First-principles data

Crystal & Symmetry & System & Functional & Result & observed \\
\hline
hexagonal Fe3Ge & - & - & DFT-r2SCAN & shear modulus 56 GPa; Young's modulus 147 GPa & - \\
Cu2 Hf3 Se8 Tl2 & #12 & V_{Hf}^{0} defect & r2SCAN+rVV10 & change of the net moment by a vacancy 0.00 μB & - \\
Mn1 Pd1 Sb2 Ti2 & #160 & - & DFT-r2SCAN & volume 19.2 Å³ per atom & - \\
orthorhombic barium titanate & - & - & DFT-HSE06 & calculated least direct gap 4.01 eV & BaTiO3 (tetragonal, P4mm): smallest direct gap = 3.13 eV (single crystal, 298 K, from k^2 extrapolation, optical absorption edge) \\